Computed values

At the ωB97M-V//ωB97X-D3(BJ) level, the gas-phase dissociative ionization e⁻ + 1-C6H12 → nPr⁺ (rearranged) + allyl + 2 e⁻ (parent molecule: 1-hexene, allyl: allyl radical) shows a thermochemical reaction threshold ΔE(0 K) of 10.21 eV.
At the B2GP-PLYP-D3(BJ)//ωB97X-D3(BJ) level, the gas-phase electron-impact ion-pair formation e⁻ + (CuF)2 → CuF⁺ + CuF⁻ + e⁻ (remark: not checked against measurements; the double hybrid and the other functionals disagree) shows a thermochemical reaction threshold ΔE(0 K) of 11.62 eV.
According to PBE0-D3(BJ)//ωB97X-D3(BJ), the gas-phase ion-pair dissociation e⁻ + ZrO2 → ZrO⁺ + O⁻ + e⁻ (remark: not checked against measurements) has a thermochemical reaction threshold ΔE(0 K) of 11.73 eV.
According to ωB97M-V//ωB97X-D3(BJ), the gas-phase ion-pair formation e⁻ + MoO2Cl(NEt2) → MoOCl(NEt2)⁺ + O⁻ + e⁻ (remark: not checked against measurements) has a thermochemical reaction threshold ΔE(0 K) of 12.16 eV.
At the r2SCAN-D4//ωB97X-D3(BJ) level, the gas-phase dissociative electron attachment e⁻ + BH2Br → BH2 + Br⁻ (remark: not checked against measurements) shows a thermochemical reaction threshold ΔE(0 K) of 1.17 eV.
According to r2SCAN-D4//ωB97X-D3(BJ), the gas-phase dissociative ionization e⁻ + Ni(CO)2(py) → Ni(CO)2⁺ + pyridine + 2 e⁻ (py: pyridine) (remark: not checked against measurements; the double hybrid and the other functionals disagree) has a thermochemical reaction threshold ΔE(0 K) of 9.62 eV.
At the CCSD(T)//ωB97X-D3(BJ) level, the gas-phase dissociative ionization e⁻ + PH → P⁺ + H + 2 e⁻ (remark: not checked against measurements) shows a thermochemical reaction threshold ΔE(0 K) of 13.47 eV.
At the CCSD(T)//ωB97X-D3(BJ) level, the gas-phase electron-impact dissociative ionization BCl2(AsH3) + e⁻ → AsH3⁺ + BCl2 + 2e⁻ (remark: not checked against measurements) shows a thermochemical reaction threshold ΔE(0 K) of 10.06 eV.
At the B2GP-PLYP-D3(BJ)//ωB97X-D3(BJ) level, the dissociation of an isolated NbF5(CO) molecule into NbF4(CO) and F⁻ upon capture of a free electron (remark: not checked against measurements) shows a thermochemical reaction threshold ΔE(0 K) of 1.93 eV.
At the B2GP-PLYP-D3(BJ)//ωB97X-D3(BJ) level, the gas-phase ion-pair formation e⁻ + SnEt2Cl2 → SnEt2Cl⁺ + Cl⁻ + e⁻ (remark: not checked against measurements) shows a thermochemical reaction threshold ΔE(0 K) of 7.25 eV.
At the B2GP-PLYP-D3(BJ)//ωB97X-D3(BJ) level, the gas-phase electron-impact dissociative ionization IrClBr + e⁻ → Cl⁺ + IrBr + 2e⁻ (remark: not checked against measurements) shows a thermochemical reaction threshold ΔE(0 K) of 16.75 eV.
According to B2GP-PLYP-D3(BJ)//ωB97X-D3(BJ), the gas-phase ion-pair formation e⁻ + C3H8 → iPr⁺ + H⁻ + e⁻ (parent molecule: propane) (remark: not checked against measurements) has a thermochemical reaction threshold ΔE(0 K) of 10.88 eV.